Calculated properties

At the PBEsol+DMFT level, Ta₂TiGe₃C₆ (P3m1, no. 156) (on the lattice of Ta2TiSi3C6) shows a maximum dynamically screened moment of a d shell in the paramagnetic state of 0.079 μB, a largest unscreened (instantaneous) d-shell local moment of 1.466 μB and a quasi-particle mass in units of the bare band mass of 1.017.